First-principles data

free-standing Hf0.5Zr0.5O2 slab (parent phase: polar orthorhombic Pca21, orientation: (001), cation layers: 6), polar axis: c, cation order: alternating Hf/Zr planes, HCl uptake per face: 1 per 26 Å² cell, face labels: by as-cut polarization
functional: LDA on r²SCAN+rVV10 geometries
remark: not checked against measurements
total energy of the corresponding bulk phase relative to the bulk m-phase (P21/c): 43.9 meV per cation

bare Ag(111), ordered monolayer of the carboxylic acid C19H38O2 (R-COOH → RCOO* + ½ H2, R = octadecyl), 5.56 molecules per nm², 2 per cell
functional: rev-vdW-DF2
remark: this kind of calculation missed its lab check; such tilts were far too large
average tilt of the tails away from the perpendicular to the surface: 24.5 °

hexagonal ZnO in P63mc, no. 186, As solute atom at an O lattice site near the I1 SF on (0001), net charge -1 e
functional: PBEsol on r²SCAN geometries
remark: not checked against measurements
dopant segregation energy at the site closest to the fault plane, taken from the side of the polar fault with the lower dopant energy, negative values meaning segregation is favored: -0.039 eV

4H-SiC in P63mc, no. 186, C self-interstitial, 4H polytype, charge +1, spin 1/2, about C1 symmetry, nucleus: C with 4 Si at 1.84 to 1.89 Å, 2.79 Å from the atom with the most spin
functional: DFT-HSE06
smallest-magnitude principal value of the ¹³C hyperfine tensor: 17.7 MHz
intermediate-magnitude principal value of the ¹³C hyperfine tensor: 17.8 MHz
A(¹³C) principal value (largest in magnitude): 28.9 MHz
core spin-polarisation contribution to the ¹³C Fermi contact term: -3.40 MHz

amorphous Si3N4 with NH2 and NH surface densities of 4.3 and 4.3 nm⁻², respectively, O atom (bonded to O, and to N of the surface) of intact adsorbed O3, θ = 0.86 nm⁻²
functional: r²SCAN on r²SCAN+rVV10 geometries
remark: one small patch, and a learned potential made the glass; the surface is metastable, as it has a lower form; at best metastable, as a reacted form is lower
Bader charge on O in the ground state: -0.30 e

amorphous mixed oxide of indium, gallium and zinc in the atomic proportions 1:3:6, O atom (bonded to 2 Ga and 1 Zn; 2.09 Å from the defect) at interstitial H (charge -1; as a hydroxyl; nearest metals Ga at 2.4 Å, Zn at 2.5 Å, Zn at 2.6 Å, Zn at 2.7 Å and Ga at 2.9 Å)
functional: HSE06 on r²SCAN geometries
remark: such values missed their lab check; a learned potential made the glass; metals trap two of the electrons, and in HSE06 such forms are almost never as stable as charge +1; includes a lasting rearrangement of the glass
¹⁷O NMR quadrupolar coupling parameter C_Q: 3.82 MHz

ZrO2:Cr (Pca2₁, 12.5% cation-site substitution, 3.12% of O sites vacant for charge balance), fully relaxed, single Zr28Cr4O62 SQS
functional: DFT (LDA)
remark: not checked against measurements
average high-frequency dielectric constant ε∞: 5.83

SiHF* ⟶ SiF* + H* at the Si-terminated (011) facet of IrSi (lattice constants b < a < c)
functional: r²SCAN+rVV10//rev-vdW-DF2
remark: the same calculation in rev-vdW-DF2 missed its lab check
Ea from the adsorbed reactant: 0.62 eV

wurtzite CdSe in P63mc, no. 186, N interstitial
functional: DD-RSH-CAM
remark: a lower state may be missing; spin-orbit coupling matters here, and is left out; this method missed its lab check
(+/0) level relative to the valence band maximum: 1.22 eV
(+/0) level's depth below the conduction band minimum: 0.88 eV

monoclinic Al3YN4 in Cm, no. 8, As substituting for N, ordered alloy, Wyckoff position 2a, coordinated by 4 Al at an average distance of 2.02 Å
functional: r²SCAN with HSE06 band edges
remark: a lower state may be missing; a charge may not be stable
0–0 transition energy for electron capture starting from charge state +1: 2.78 eV
relaxation energy for electron capture in charge state +1: 0.51 eV
avg. phonon energy (e⁻ capture at q = +1): 64 meV
lower bound on the HR factor for electron capture at charge +1: 8.0
classical electron capture barrier for charge state +1: 2.52 eV
full width at half maximum of the emission band at 300 K for electron capture at charge +1: 0.46 eV

breakdown of RuO(CH2CHCHCH2) already adsorbed on ruthenium (10-15) into RuO* and CH2CHCHCH2*
functional: r²SCAN+rVV10//rev-vdW-DF2
remark: the same calculation in rev-vdW-DF2 missed its lab check; a bond is so stretched that an adsorbate may be little more than its pieces; the path may not begin at the reactant's pose; no saddle, as the path falls straight to the products
maximum energy along the proposed reaction path, relative to the adsorbed reactant: 0.25 eV

subsurface O interstitial at the Si-terminated CoSi2(111) surface, O areal density 2.0 nm⁻², energetically preferred site between 2.58 and 5.16 Å deep
functional: rev-vdW-DF2
maximum host-atom displacement Δr_max: 0.52 angstrom
energy penalty for host lattice deformation: 2.05 eV